Calculated properties

When the reaction N-H* + SiMe2(NMe2)2 → N-SiMe2(NMe2)* + HNMe2 (SiMe2(NMe2)2 = bis(dimethylamino)dimethylsilane) on amorphous Si3N4 with 4.3 NH2 and 4.3 NH per nm² (1.16 nm² cell, gas at 10 Pa) is calculated with transition-state theory on optB88-vdW//r2SCAN+rVV10 (remark: r2SCAN+rVV10 missed its lab check on sticking probabilities; its edge-sharing tetrahedra may be unusually reactive; one patch of a glass that a learned potential made; the slab has a lower form), the k_B T² d ln k/dT for the reaction from the adsorbed state at 250 °C is 1.42 eV, the log k (base 10, k in s⁻¹) for the surface reaction from the adsorbed state at 250 °C is -2.4, the log10 of the back-reaction rate constant in s⁻¹ at 250 °C is -4.2 and the log10 of the fraction of impinging molecules that react at 250 °C is -12.8.
When the reaction [C6H6N]* + Mo(NMe2)4 → NMe2* + [C6H6N]Mo(NMe2)3 (Mo(NMe2)4 = tetrakis(dimethylamido)molybdenum) at a full inhibitor layer of aniline (bound by aniline → C6H6N* + ½ H2; 4.5 per nm²) on bare TiN(100) surface (1.78 nm² periodic slab, gas held at 10 Pa) is calculated with transition-state theory on r2SCAN+rVV10 (remark: not checked against measurements; from a constrained structure, not a true saddle; its electronic state is in doubt; with estimated vibrations), the k_B T² d ln k/dT for the reaction from the adsorbed state at 250 °C is 4.08 eV, the log₁₀ of the Arrhenius prefactor for the surface reaction starting from the adsorbed state, in s⁻¹, at 250 °C is 8.0 and the log k (base 10, k in s⁻¹) for the surface reaction from the adsorbed state at 250 °C is -31.3.
We ran transition-state theory on optB88-vdW//r2SCAN+rVV10 on the reaction O-H* + AsH3 → O-AsH2* + H2 on amorphous HfO₂ with 6.7 OH per 100 Å² of surface (1.19 nm² periodic slab, gas held at 10 Pa) (remark: r2SCAN+rVV10 missed its lab check on sticking probabilities; a lower path may exist; one patch of a glass that a learned potential made; with estimated vibrations) and found that its k_B T² d ln k/dT for the reaction from the adsorbed state at 250 °C is 2.21 eV, its log k (base 10, k in s⁻¹) for the surface reaction from the adsorbed state at 250 °C is -9.6, its log10 of the back-reaction rate constant in s⁻¹ at 250 °C is -0.6 and its log10 of the fraction of impinging molecules that react at 250 °C is -20.2.
When the reaction O-H* + Mo(NMe2)4 → O-Mo(NMe2)3* + HNMe2 (Mo(NMe2)4 = tetrakis(dimethylamido)molybdenum) on methylated a-SiO₂ (SiOCH model) with 2.8 Si-CH₃ and 1.4 OH per nm² (1.45 nm² periodic slab, gas held at 10 Pa) is calculated with transition-state theory on ωB97M-V//r2SCAN+rVV10 (remark: r2SCAN+rVV10 missed its lab check on sticking probabilities; one patch of a glass that a learned potential made; the slab may have a lower form), the k_B T² d ln k/dT for the reaction from the adsorbed state at 250 °C is 0.07 eV, the log k (base 10, k in s⁻¹) for the surface reaction from the adsorbed state at 250 °C is 11.4 and the log10 of the fraction of impinging molecules that react at 250 °C is 0.0.
We ran transition-state theory on r2SCAN+rVV10 on the reaction [CH3O3S]* + Mo(CO)6 → [CH3O3S]Mo(CO)5* + CO at a full inhibitor layer of methanesulfonic acid (bound by MeSO3H → CH3SO3* + ½ H2; 6.1 per nm²) on clean W(110) (1.48 nm² periodic slab, gas held at 10 Pa) (remark: not checked against measurements; with estimated vibrations) and found that its k_B T² d ln k/dT for the reaction from the adsorbed state at 250 °C is 1.16 eV, its log₁₀ of the Arrhenius prefactor for the surface reaction starting from the adsorbed state, in s⁻¹, at 250 °C is 10.0, its log k (base 10, k in s⁻¹) for the surface reaction from the adsorbed state at 250 °C is -1.1, its log10 of the back-reaction rate constant in s⁻¹ at 250 °C is 8.5 and its log10 of the fraction of impinging molecules that react at 250 °C is -15.1.
When the reaction AlMe3 → C3H8Al* + H* (by C-H scission; AlMe3 = trimethylaluminium) at a full inhibitor layer of bis(dimethylamino)dimethylsilane (bound by SiMe2(NMe2)2 → SiC6H17N2* + ½ H2; 1.9 per nm²) on clean Ru(0001) (1.57 nm² periodic slab, gas held at 10 Pa) is calculated with transition-state theory on r2SCAN+rVV10 (remark: not checked against measurements; an unconfirmed saddle; other bonds change too; the inhibitors move aside, over an unknown barrier; with estimated vibrations), the k_B T² d ln k/dT for the reaction from the adsorbed state at 250 °C is 0.15 eV, the log₁₀ of the Arrhenius prefactor for the surface reaction starting from the adsorbed state, in s⁻¹, at 250 °C is 13.1, the log k (base 10, k in s⁻¹) for the surface reaction from the adsorbed state at 250 °C is 11.6, the log10 of the back-reaction rate constant in s⁻¹ at 250 °C is 6.1 and the log10 of the fraction of impinging molecules that react at 250 °C is 0.0.
When the reaction [C6H5S]* + Mo(CO)6 → [C6H5S]Mo(CO)5* + CO at a full inhibitor layer of benzenethiol (bound by PhSH + OH* → C6H5S* + H2O; 2.7 per nm²), less one molecule per cell, on amorphous Al₂O₃ with 7.2 OH per 100 Å² of surface (1.11 nm² periodic slab, gas held at 10 Pa) is calculated with transition-state theory on ωB97M-V//r2SCAN+rVV10 (remark: not checked against measurements; one patch of a glass that a learned potential made; the slab has a lower form; with estimated vibrations), the k_B T² d ln k/dT for the reaction from the adsorbed state at 250 °C is 1.02 eV, the log k (base 10, k in s⁻¹) for the surface reaction from the adsorbed state at 250 °C is 3.2, the log10 of the back-reaction rate constant in s⁻¹ at 250 °C is 5.4 and the log10 of the fraction of impinging molecules that react at 250 °C is -7.9.
We ran transition-state theory on r2SCAN+rVV10 on the reaction C4H10O3P* + H2O → BuPO3H2 + OH* at a full inhibitor layer of butylphosphonic acid (bound by BuPO3H2 → PC4H10O3* + ½ H2; 5.4 per nm²) on clean Cu(111) (1.48 nm² periodic slab, gas held at 10 Pa) (remark: this method missed its lab check on layers' densities and losses; includes a rearrangement of the surface; other bonds change too) and found that its k_B T² d ln k/dT for the reaction from the adsorbed state at 250 °C is 0.67 eV, its log₁₀ of the Arrhenius prefactor for the surface reaction starting from the adsorbed state, in s⁻¹, at 250 °C is 13.5 and its log k (base 10, k in s⁻¹) for the surface reaction from the adsorbed state at 250 °C is 7.1.
We ran transition-state theory on optB88-vdW//r2SCAN+rVV10 on the reaction Ru(EtCp)2 → C14H17Ru* + H* (by C-H scission; Ru(EtCp)2 = bis(ethylcyclopentadienyl)ruthenium) at a full inhibitor layer of butanal (bound by butanal → C4H7O* + ½ H2; 5.9 per nm²) on clean Mo(110) (1.54 nm² periodic slab, gas held at 10 Pa) (remark: not checked against measurements; a higher saddle may lie on the way; the inhibitors move aside, over an unknown barrier; with estimated vibrations) and found that its k_B T² d ln k/dT for the reaction from the adsorbed state at 250 °C is 2.87 eV, its log k (base 10, k in s⁻¹) for the surface reaction from the adsorbed state at 250 °C is -14.8, its log10 of the back-reaction rate constant in s⁻¹ at 250 °C is 7.4 and its log10 of the fraction of impinging molecules that react at 250 °C is -26.6.